[r2SCAN+D3(BJ)-ATM] tetragonal Cs4OBrI (I4mm, No. 107): E_form = -1.7 eV atom⁻¹
[r2SCAN] orthorhombic HgSiS (Pmn21, No. 31): E_form = 0.0 eV atom⁻¹
[LDA] WMo2Pt (P4/mmm): E_form = -0.1 eV atom⁻¹
[optB86b-vdW] Mg2ZrPt3 (P4/mmm) (remark: doubtful: it includes the strain energy of another functional's geometry): E_form = -0.9 eV atom⁻¹
[PET-OMAD-S (machine-learned potential)] tetragonal ZnPbP2 (I-42d, No. 122): E_form = 0.1 eV atom⁻¹
[PBEsol] TiGaSi (Cmcm): E_form = -0.6 eV atom⁻¹
[rVV10] triclinic ordered Si0.75Ge0.25TeI (P1, No. 1) (remark: doubtful: it relaxed to a cell whose proportions differ from the given one's by over 8%): E_form = -0.3 eV atom⁻¹
[WC] trigonal Rb2KBr3 (P-3m1, No. 164): E_form = -1.9 eV atom⁻¹
[LDA] rhombohedral Ge7S2SeTe4 (R3m, No. 160): E_form = -0.1 eV atom⁻¹
[PET-OMAD-S (machine-learned potential)] tetragonal RuRhGa2 (P4/mmm, No. 123): E_form = -0.6 eV atom⁻¹
[SCAN+rVV10] tetragonal Sc2Y (I4/mmm, No. 139): E_form = 0.1 eV atom⁻¹
[OFR2] tetragonal ScZn2In (P4/mmm, No. 123): E_form = -0.3 eV atom⁻¹